Calculated properties

Q: What does BLYP give for Ba2ZnHg3Al2Ge2 (C2) (remark: doubtful: it includes the strain energy of another functional's geometry)?
A: The enthalpy of formation is -0.56 eV atom⁻¹.

Q: What does DFT (PBEsol) give for a Cr_{Lu} center in M'-TaLuO4 (P2/c) (sublattice concentration 1/4)?
A: The cell parameter a is 4.884 Å, the lattice parameter b is 5.658 Å, the unit-cell parameter c is 5.157 Å, the average bond length at the dopant site (8 nearest neighbors) is 2.312 Å and the volume change per atom is 1.067 %.